The (O_i–S_Ge) defect complex in Ge (at the measured lattice, charge 0, C1 symmetry) was studied in RPBE, where its average distance between the defect O and its 2 neighbouring Ge atoms in a supercell of 64 lattice sites sampled at a single k-point equals 1.798 Å and its average distance between the defect S and its 2 neighbouring Ge atoms in a supercell of 64 lattice sites sampled at a single k-point equals 2.348 Å.